Simulation summary

## gamma-SrRh₂As₂, substitutional Sb on the As site (Sb_As), substitution level 1/10
MACE-MPA-0 (machine-learned potential) results
ΔE_sub: 0.3 eV

## D022 VPt3 in I4/mmm, Ni substituting for Pt (site 1 of 2), 1 in 24
PBEsol results
remark: doubtful: the cells may be in different spin or electronic states, so their differences needn't come from the stated change
ΔE_sub: 0.0 eV

## orthorhombic CuTa₂O₆ (copper(II) tantalate) in Imm2, substitutional Ti on the Ta site (Ti_Ta), substitution level 1/8
vdW-DF2 results
remark: doubtful: it includes the strain energy of another functional's geometry
ΔE_sub: 1.6 eV

## tetragonal Ag₄SiO₄ (silver orthosilicate) in P4₂/n, substitutional In on the Si site (In_Si), substitution level 1/4
r²SCAN+rVV10 results
ΔE_sub: 5.8 eV